Compound, Space group, Case, Functional, Remark, Result
stibnite antimony(III) sulfide, "Pnma, no. 62", "vanadium-on-antimony substitution (3-fold site), 1 in 16", r2SCAN+rVV10, -, total spin moment per cell 2 Bohr magnetons; maximum local spin moment 1.863 Bohr magnetons
Al4GaSb5, "I-4m2, no. 119", "(1 0 0) facet, 8.7 Å film", TASK, -, electron affinity χ 3.6 eV
PtPd6Cu, Fm-3m, -, DFT (r2SCAN), -, density of states within about 0.4 eV of the Fermi energy 1.308 states/eV per atom
Ga4IrCa, "Pmma, no. 51", "(0 0 1) facet, 20.7 Å film", HISS, -, computed bandgap 0.0 eV
ScGe2, C2/c, "Al substituting for Ge (site 2 of 3), 1 in 32", DFT-LDA, doubtful: it includes the strain energy of another functional's geometry, energy of substitution 0.1 eV
SnGe5Si2, "Pm, no. 6", "neutral point defect Ge_Sn, 32-atom cell, from the pure elements", vdW-DF3-opt2, doubtful: it includes the strain energy of another functional's geometry, formation energy -0.4 eV
PdV2Te6, -, "Ir substituting for V in a sheet, 1 in 6", hybrid DFT (HSE06), "doubtful: the cells may be in different spin or electronic states, so their differences needn't come from the stated change", energy of substitution -2.9 eV
Cu4LaAsP2, "P4/nmm, no. 129", -, DFT (PBEsol), -, density of states within about 0.4 eV of the Fermi energy 0.188 states/eV per atom